First-principles data

## Na2MgPo2 [Ibam]
r2SCAN+rVV10 results
hole effective mass along the c axis: 0.55 m₀
m_h* (∥ b): 0.78 m₀
a-axis hole effective mass: 2.7 m₀

## CsPbPSe₄ [No. 62]
r2SCAN+rVV10 results
m_h* (∥ b): 1.2 m₀
hole effective mass along the c axis: 4.2 m₀
a-axis hole effective mass: 6.8 m₀

## Rb₃K₂NpO₆ [No. 12]
DFT-r2SCAN results
m_h* at 11° from [101]: 3.8 m₀
m_h* (∥ b): 8.0 m₀
m_h* at 11° from [101̄]: 8.4 m₀

## PtS₂Cl₈ [No. 14]
r2SCAN+rVV10 results
effective mass of holes at 2° to the a-axis: 1.6 m₀
m_h* (∥ b): 3.5 m₀
hole effective mass m_h* at 2° from the (001) normal: 23 m₀

## Sr₂MnHfO₆ [No. 87]
r2SCAN+U results
m* of holes parallel to the (001) plane: 2.8 m₀
hole effective mass along the c axis: 1.2 m₀

## BaHgOsO₆ [No. 5]
DFT-r2SCAN results
effective mass of holes at 2° to the a-axis: 2.6 m₀
m_h* (∥ b): 6.8 m₀
hole effective mass m_h* at 2° from the (001) normal: 43 m₀

## FrNa2Bi [Pmmn]
r2SCAN+rVV10 results
a-axis hole effective mass: 0.32 m₀
m_h* (∥ b): 1.8 m₀
hole effective mass along the c axis: 11 m₀

## C₆H₁₆Br₂GeP₂ [No. 15]
r2SCAN+rVV10 results
m_h* (∥ b): 8.0 m₀
hole effective mass m_h* at 8° from the (100) normal: 11 m₀
m_h at 8° to [001]: 35 m₀